Simulation summary

formula; case; theory; remark; boron-11 hyperfine tensor eigenvalue closest to zero [MHz]; boron-11 HFC principal value (second largest in magnitude) [MHz]; largest-magnitude principal value of A(¹¹B) [MHz]; core spin-polarisation contribution to the ¹¹B Fermi contact term [MHz]
cubic boron nitride; B-site C complexed with the H interstitial, charge -1, spin 1/2, about Cs symmetry, nucleus: B with 4 N at 1.49 to 1.59 Å, 2.38 Å from the atom with the most spin; HSE; "this charge is never the stable one; in a test radical the isotropic part was over 25% off the all-electron value"; 2.76; 4.21; 9.20; 1.15